stannite CuMn2InSe4, (001) plane strained biaxially by -0.75% | HSE06 | calculated smallest direct gap 1.914 eV | highest spin moment of any atom 4.507 μ_B | E(ε) − E(0) 0.453 meV/atom | mean biaxial stress (tension positive) -0.397 GPa
MgZn3Se3Te in No. 156 | r2SCAN | conduction-band effective mass 0.15 m0